First-principles data

Si at an Al site of the [001] Σ5 (310) symmetric tilt grain boundary in θ-CuAl₂, areal solute density 1/0.91 nm⁻² | PBEsol (remark: not checked against measurements) | solute segregation energy to the energetically preferred site from a substitutional site in bulk CuAl₂ (negative if bound) -0.21 eV